First-principles data

Within DFT (r2SCAN), an O atom (bonded to 2 In and 1 Ga; 2.27 Å from the defect) at an O vacancy (charge +2; the missing O was bonded to 2 In and 1 Ga; nearest metals Ga at 1.8 Å, In at 2.5 Å, In at 2.6 Å, In at 2.9 Å and In at 3.4 Å) in In-Ga-O in the amorphous phase (In:Ga at. ratio 2:1) (remark: such values missed their lab check; a learned potential made the glass; includes a lasting rearrangement of the glass) is found to have an electric quadrupole coupling constant C_Q of the O-17 nucleus of 4.44 MHz and an electric field gradient asymmetry parameter of 0.87.
Within rev-vdW-DF2, the band of the twist of SiH2 bonded to two Si (one mode per cell) at the reacting site before the step Cl* + H* → HCl(g) (with one atom from each of two neighbouring top atoms that aren't dimerised (SiH-Cl and SiH-H); each site atom also has an outer H) on (001) face of silicon (2×1 structure, rest of the surface covered with H) (2.4 nm² cell) (remark: not checked against measurements) is found to have an IR intensity per cell from the dynamic dipole normal to the surface of 0.0 km/mol.
Within RPBE//rev-vdW-DF2, the reaction cod* + O* → cyclo[CCH2CH2CHCHCH2CH2CH]* + OH* on Ir(211) (cod: 1,5-cyclooctadiene) (remark: not checked against measurements) is found to have a ΔrE for separately adsorbed species of -0.03 eV.
Within ωB97X-D3(BJ), gaseous CF3CH2CH3 (name: 1,1,1-trifluoropropane) is found to have a CH₃ group charge (Hirshfeld) of 0.03 e, a CH₂ group charge (Hirshfeld) of 0.02 e, a charge from Hirshfeld population analysis on the C atom with no H attached of 0.20 e and a net charge on each F atom from Hirshfeld population analysis of -0.09 e.
Within r2SCAN ΔSCF on r2SCAN+rVV10 geometries, a Ni atom (bonded to 4 P) of gaseous tetrakis(trifluorophosphine)nickel (Ni(PF3)4) (isolated molecule) (remark: its lab check passed, but lacked some of these elements; its calibration, in a metal, may not carry over; less sure for a transition metal in a compound) is found to have a Ni 2p3/2 CEBE (vs. vacuum, calibrated to one measured line) of 862.04 eV.
Within RPBE//rev-vdW-DF2, the reaction Ta(NH3)Br* → Ta(HBr)(NH2)* on N-terminated ε-TaN(10-11) is found to have an activation energy (Ea) relative to the adsorbed reactant state of 2.01 eV.
Within HSE06-D3(BJ)//r2SCAN+rVV10, the reaction As (second layer) + Ge (top layer) → As (top layer) + Ge (second layer) (direct exchange between the top two layers; the two bonded atoms swap places directly, with no adatom or vacancy to help) on clean Si(001)-2×1 terminated by a monolayer of Ge (2.36 nm² cell) (remark: not checked against measurements; its electronic state is in doubt) is found to have an Ea of 1.69 eV and a barrier for the reverse reaction of 2.18 eV.
Within DFT (r2SCAN), an In atom (bonded to 5 O; to 4 O without the defect; 3.18 Å from the defect) at interstitial H (charge -1; as H on metal; nearest metals In at 1.9 Å, In at 2.3 Å, Zn at 2.6 Å, Zn at 2.9 Å and In at 3.2 Å) in In-Zn-O in the amorphous phase (In:Zn at. ratio 5:1) (remark: not checked against measurements; a learned potential made the glass; usually not the lowest form at this charge; without the cell's charged background, about 0.2 eV higher per unit of positive charge; with the core hole its sign may differ) is found to have an In 1s XPS binding energy shift (initial-state approximation) referenced to the mean of all In sites in the defect-free film of -0.03 eV and an In 1s binding energy shift without final-state effects, relative to the same atom in the absence of the defect of 0.07 eV.
Within B3LYP-D4/C-PCM, bond-breaking attack by aqueous HF, with H₃O⁺ present, on the Hf–O bond of the Hf-silicate model cluster Hf(OH)₃–OSi(OH)₃ (3 further explicit waters, etchant at 1 mol/L, its parts already together, a path on which the metal first binds the new group) (remark: this method missed its lab check; the metal has fewer neighbors than in many solids, so may react far more easily than its film; the metal may hold too few waters; ωB97M-V's barriers on metals are below measured ones; forms with a further bridge, which can be much lower, were left out) is found to have a Gibbs free energy rise ΔG (25 °C, between the two barrier-defining points of ωB97M-V) of 77.4 kJ mol⁻¹.
gaseous Co(MeCp)(CO)⁺ (quartet, cation of: carbonyl(methylcyclopentadienyl)cobalt) was studied in ωB97X-D3(BJ) (remark: a ground state's spin is unsure), where its length of the shortest bond between central Co and ligand C equals 1.993 angstrom, its maximum Co–C distance (central atom to ligand) equals 2.232 angstrom and its C-Co-MeCp angle equals 140 degrees.
Interstitial Ar in ZnInGaO4 in R3m (in the growth that favours it most, with chemical potentials relative to the elements of 0 eV for Ar) was studied in r2SCAN with HSE06 band edges (remark: a lower state may be missing; not checked against measurements), where its E_form at the VBM (q = +2) equals 2.18 eV, its E_form at the VBM (q = +1) equals 4.20 eV, its E_form at the VBM (q = 0) equals 5.99 eV and its formation energy for EF in the middle of the band gap equals 5.20 eV.
one O2 molecule on free-standing monolayer 1H-WSe2 with two Se vacancies, one in each face and as close as they can be was studied in rev-vdW-DF2 on r2SCAN+rVV10 geometries (remark: r2SCAN+rVV10 missed its lab check on the few such cases measured; the molecule can also react with the sheet), where its adsorption energy E_ads in the physisorbed state (negative when bound) equals -0.172 eV.
Within HSE06-D3(BJ)//r2SCAN+rVV10, the reaction O-H* + MoCl5 → O-MoCl4* + HCl at a full inhibitor layer of aniline (bound by aniline + OH* → C6H6N* + H2O; 2.3 per nm²) on hydroxylated monoclinic ZrO₂(1̄11) with 4.5 bridging OH nm⁻² (1.33 nm² cell) (remark: not checked against measurements) is found to have a ΔEr for forming the adsorbed products from the non-interacting reactants of -1.81 eV.
Within LAK on r2SCAN geometries, an In atom (bonded to 6 O at 2.00 to 2.41 Å) in non-crystalline In–Ga–Zn oxide with [In]:[Ga]:[Zn] = 3:2:1 (defect-free, quenched sample 1) (remark: such values missed their lab check, which had only other elements; a learned potential made the glass; the sign means little, as η is near 1) is found to have a QCC C_Q for In-115 of 161 MHz.
Within r2SCAN+rVV10, the etch step (*O)2(*S)SiF + HCl(g) → (*O)2SiClF + *SH (HCl breaking the Si-S back bond; S in place of one of the site's O neighbours) on α-cristobalite SiO2(101) with 4.9 single silanols per nm² (1.63 nm² cell) is found to have a highest occupied orbital energy of the initial slab on the absolute vacuum scale of -7.26 eV, an E_LUMO − E_vac of the slab before reaction of -1.59 eV and a change in the slab's outward dipole per simulation cell on going from the unreacted surface to the saddle point of -0.38 e Å.
Within RPBE//rev-vdW-DF2, O₂ adsorbed on Ru(101̄5) already carrying 5.9 C₂H₅ adsorbates per square nanometre (1.35 nm² cell) (remark: the same calculation in rev-vdW-DF2 missed its lab check on clean surfaces; it may split as it lands; an adsorbed state may be short-lived; the layer has a lower arrangement that the search missed; the search may have missed a lower arrangement of the layer) is found to have an adsorption energy relative to that on the clean surface (positive = destabilized) of 1.26 eV.
Within transition-state theory on optB88-vdW//r2SCAN+rVV10 (no better than guessing on published processes), the initial uptake of bis(ethylcyclopentadienyl)ruthenium after the inhibitor ethanol (100 Pa; a layer with a one-molecule gap in each cell wherever it stays) on adsorbate-free Co(0001) against model SiOCH (methylated a-SiO₂, 2.8 Si-bound CH₃ and 1.4 OH per square nanometre) (precursor at 10 Pa) (remark: r2SCAN+rVV10 missed its lab check on sticking probabilities; first steps on ideal surfaces, not a film's selectivity; one patch of a glass that a learned potential made; the limits are for a further step that takes 1 s or no time; the slab may have a lower form; this approach missed its lab check on selectivity; uptake on Co(0001) is rough; uptake on SiOCH is rough) is found to have a lower bound on log10 of the ratio of uptake rates, Co(0001) to SiOCH, at 150 °C of 1.4 and an upper limit of log10 of the uptake rate on Co(0001) over that on SiOCH at 150 °C of 5.0.
Within ωB97M-V//r2SCAN+rVV10, the reaction PH3(g) → PH2* + H* (dissociative adsorption) at the two atoms of one dimer (bare As and bare As) on clean GaAs(001)-β2(2×4) (the dimer is a top one, 2.55 nm² cell) (remark: not checked against measurements) is found to have an adsorption energy prior to reaction, negative for binding of -0.77 eV and a reaction energy with the separated reactants as the zero of energy, to the product of 0.31 eV.
Within r2SCAN on r2SCAN+rVV10 geometries, a surface O atom (bonded to 2 Hf, and to C of the adsorbate; accepting an H bond from O; 1.8 Å below the adsorbate-free surface's top heavy atom) beside intact adsorbed hexafluoroacetylacetone (enol) on a-HfO₂ (6.7 OH/nm²) (coverage 0.84 per nm²) (remark: one small patch, and a learned potential made the glass; at best metastable, as a reacted form is lower; a bond of the surface opens) is found to have a ground-state Bader charge of O of -1.26 e and a Bader charge of O with the core hole (hole charge included) of -0.75 e.
gaseous Zn(acac)2(NCMe) (NCMe: acetonitrile, acac: acetylacetonato) was studied in PBE0-D3(BJ), where its r_min(Zn–O), centre to ligand equals 1.932 angstrom, its upper end of the range of central Zn to ligand O distances equals 1.950 angstrom, its d_Zn-N (central atom-ligand bond) equals 4.992 angstrom, its IAO atomic charge at the Zn centre equals 1.53 e and its q_Bader(Zn), central atom equals 1.38 e.
the gas-phase dissociative electron attachment e⁻ + SnMe4 → SnMe3 + CH3⁻ was studied in r2SCAN-D4//ωB97X-D3(BJ) (remark: not checked against measurements), where its thermodynamic energy threshold E_thr at 0 K equals 2.83 eV.
Within HSE06+D3(BJ), an O dangling bond (backed by two Hf) near the interface of amorphous HfO2 on monolayer WS2 (1.1 Å into the amorphous HfO2 from interface 2, total charge 0, reaction: O-H + H′2 → O-H′ + HH′) (remark: one path at one site in one model; not checked against measurements) is found to have an energy of the initial state with respect to a lone neutral passivated site and a free H₂ molecule of 0.25 eV, an energy of the transition state with respect to a lone neutral passivated site and a free H₂ molecule of 3.12 eV and an energy of the final configuration relative to an isolated uncharged passivated centre and one H₂ molecule in vacuum of 0.25 eV.
A freestanding 1.2 nm (110) film of CoAl in Pm3̄m (6 atomic layers, with 8.9 N atoms/nm² adsorbed in an ordered layer on the top face, 300 K, current along [001], by projection on atomic spheres) was studied in DFT (PBEsol) (remark: the adsorbed layer is unstable against desorbing as molecules), where its proportion of the total ballistic conductance G_bal in the nitrogen adlayer equals 4.7 %, its ballistic conductance projected onto layer 1 from the top (Al + Co), normalized to the total equals 18.8 %, its ballistic conductance projected onto layer 2 from the top (Al + Co), normalized to the total equals 14.0 %, its ballistic conductance projected onto layer 3 from the top (Al + Co), normalized to the total equals 11.4 %, its ballistic conductance projected onto layer 4 from the top (Al + Co), normalized to the total equals 10.8 % and its ballistic conductance projected onto layer 5 from the top (Al + Co), normalized to the total equals 15.1 %.
CCHCHCHCCHO on the (111) surface of molybdenum was studied in optB88-vdW//rev-vdW-DF2 (remark: the same calculation in rev-vdW-DF2 missed its lab check), where its energy of formation from CH₄(g), H₂O(g) and H₂(g) equals 4.65 eV.